Simulation summary

Formula  Case  Theory  Remark  Theoretical mean energy of the majority-spin W d level in the gap (above the valence band edge) [eV]  Theoretical bottom of the majority-spin W d level in the gap (above the valence band edge) [eV]  Theoretical top of the majority-spin W d level in the gap (above the valence band edge) [eV]  Filling of the majority-spin W d level in the gap [%]  Share on W of the majority-spin W d level in the gap [%]
Zn2SnO4 (P4122) doped with 3.1×10^21 cm^-3 W on Sn sites (25% substitution)  periodic dopants in the neutral charge state, lattice vectors of the r2SCAN-relaxed undoped host, spin-orbit effects omitted  TASK on r2SCAN geometries  not checked against measurements  2.67  2.49  2.81  100  73